Q: What does PBEsol give for Fe₂Si (001) (I4/mmm) (17.6 Å thick)?
A: The surface energy is 3.2 J/m^2.

Q: What does WC give for rock-salt PbSe (001) (Fm3̄m) (9.2 Å thick) (remark: doubtful: it includes the strain energy of another functional's geometry)?
A: The surface energy is 0.4 J/m^2.

Task: estimate the PET-OMat-S (machine-learned potential) result for the (001) surface of GeO2 (I41/amd) (11.4 Å film).
Answer: surface energy 1.7 J/m^2

Q: What does LAK give for ZnHgS₂ (112̄0) (R3m) (7.9 Å thick) (remark: doubtful: it includes the strain energy of another functional's geometry)?
A: The surface energy is 0.3 J/m^2.

Task: estimate the PBE result for Pd₃Pt₂ (001) (Immm) (13.9 Å thick).
Answer: surface energy 1.6 J/m^2

Task: estimate the PBEsol result for the (100) surface of Ta2NbC3 (C2/m) (13.3 Å film).
Answer: surface energy 1.7 J/m^2

Q: What does MACE-MPA-0 (machine-learned potential) give for GeZrO₄ (100) (Cmmm) (6.6 Å thick)?
A: The surface energy is 0.5 J/m^2.

Task: estimate the EAM (force field) result for Re₂W₅ (110) (C2/m) (12.9 Å thick).
Answer: surface energy 2.6 J/m^2

Q: What does PET-OMAD-S (machine-learned potential) give for the (010) surface of monoclinic Ga2S3 (Cc) (6.3 Å film)?
A: The surface energy is 0.5 J/m^2.

Task: estimate the PET-OMat-S (machine-learned potential) result for trigonal Te (0001) (P3₁21) (11.9 Å thick).
Answer: surface energy 0.3 J/m^2

Task: estimate the PBE result for marcasite FeTe₂ (001) (7.7 Å thick) (remark: doubtful: it includes the strain energy of another functional's geometry).
Answer: surface energy 1.2 J/m^2

Task: estimate the LDA result for AlScN₂ (112̄0) (P3m1) (10.0 Å thick) (remark: doubtful: it includes the strain energy of another functional's geometry).
Answer: surface energy 1.7 J/m^2

Task: estimate the PBEsol result for RuTiO₄ (100) (P4̄2₁m) (7.0 Å thick).
Answer: surface energy 1.4 J/m^2

Task: estimate the PET-OMat-S (machine-learned potential) result for RuNiCo (010) (Imm2) (3.5 Å thick).
Answer: surface energy 2.5 J/m^2

Task: estimate the LDA result for PdRb₂C₂ (112̄0) (P3̄m1) (10.7 Å thick) (remark: doubtful: it includes the strain energy of another functional's geometry).
Answer: surface energy 0.4 J/m^2

Task: estimate the PBEsol result for the (101) surface of LaMn2Si2 (I4/mmm) (3.7 Å film).
Answer: surface energy 2.0 J/m^2